PBEsol+DMFT run on Mo3S2Se6V [Pm, No. 6] finished: maximum long-time d-shell magnetic moment in the paramagnetic phase = 0.360 μB, largest instantaneous d-electron local moment = 1.839 μB, quasiparticle mass enhancement = 1.267
PBEsol+DMFT run on TaMoIr2Co4 [Amm2] finished: maximum long-time d-shell magnetic moment in the paramagnetic phase = 0.340 μB, largest instantaneous d-electron local moment = 1.773 μB
PBEsol+DMFT run on Co2Al3 [R-3m], (10-11) surface, 4.7 Å film finished: maximum long-time d-shell magnetic moment in the paramagnetic phase = 1.349 μB, largest instantaneous d-electron local moment = 1.740 μB, quasiparticle mass enhancement = 3.843
PBEsol+DMFT run on I6Li2Pd [P-31m, No. 162], two-dimensional crystal, layer number N = 1 finished: maximum long-time d-shell magnetic moment in the paramagnetic phase = 0.000 μB, largest instantaneous d-electron local moment = 0.873 μB
PBEsol+DMFT run on beta-MgMoO4 [C2/m, No. 12], Ta(Mg) defect (site 2 of 2), 1 of 4 replaced finished: maximum long-time d-shell magnetic moment in the paramagnetic phase = 0.787 μB, largest instantaneous d-electron local moment = 1.637 μB
PBEsol+DMFT run on CoCuRu [P-3m1, No. 164], (10-10) surface plane, 4.5-Å-thick slab finished: maximum long-time d-shell magnetic moment in the paramagnetic phase = 0.907 μB, largest instantaneous d-electron local moment = 1.685 μB, quasiparticle mass enhancement = 2.033
PBEsol+DMFT run on CsIO6Pd [P312, No. 149], Va(O)^× defect, 27-site supercell finished: maximum long-time d-shell magnetic moment in the paramagnetic phase = 0.036 μB, largest instantaneous d-electron local moment = 1.118 μB
PBEsol+DMFT run on Au6CrPd5 [Immm, No. 71], (001) surface plane, 6.0-Å-thick slab (remark: not the ground state) finished: maximum long-time d-shell magnetic moment in the paramagnetic phase = 4.475 μB, largest instantaneous d-electron local moment = 4.539 μB
PBEsol+DMFT run on Cr2GeMnSe6 [R3, No. 146], Va(Cr)^× defect (site 2 of 2), 30-site supercell finished: maximum long-time d-shell magnetic moment in the paramagnetic phase = 3.841 μB, largest instantaneous d-electron local moment = 3.974 μB
PBEsol+DMFT run on MnNi6Sb [P-6m2, No. 187] (remark: not the ground state) finished: maximum long-time d-shell magnetic moment in the paramagnetic phase = 3.640 μB, largest instantaneous d-electron local moment = 3.778 μB
PBEsol+DMFT run on CCoEr [P4_2/mmc, No. 131] finished: maximum long-time d-shell magnetic moment in the paramagnetic phase = 0.602 μB, largest instantaneous d-electron local moment = 1.528 μB, quasiparticle mass enhancement = 2.140
PBEsol+DMFT run on atokite (Pd3Sn), Cr(Sn) defect, 1 of 8 replaced finished: maximum long-time d-shell magnetic moment in the paramagnetic phase = 4.362 μB, largest instantaneous d-electron local moment = 4.447 μB
PBEsol+DMFT run on Ba3La6Co2Cu [P-31m] finished: maximum long-time d-shell magnetic moment in the paramagnetic phase = 0.050 μB, largest instantaneous d-electron local moment = 1.387 μB, quasiparticle mass enhancement = 1.012
PBEsol+DMFT run on Si2Ta2V [P4/mbm, No. 127], Hf(V) defect, 1 of 6 replaced finished: maximum long-time d-shell magnetic moment in the paramagnetic phase = 0.477 μB, largest instantaneous d-electron local moment = 1.904 μB
PBEsol+DMFT run on C2GeV4Zn [P-6m2, No. 187] finished: maximum long-time d-shell magnetic moment in the paramagnetic phase = 0.177 μB, largest instantaneous d-electron local moment = 1.829 μB
PBEsol+DMFT run on YMnAlS4 [Imma], neutral Y-on-Mn antisite, periodic cell with 28 atoms (remark: not the ground state) finished: maximum long-time d-shell magnetic moment in the paramagnetic phase = 4.481 μB, largest instantaneous d-electron local moment = 4.527 μB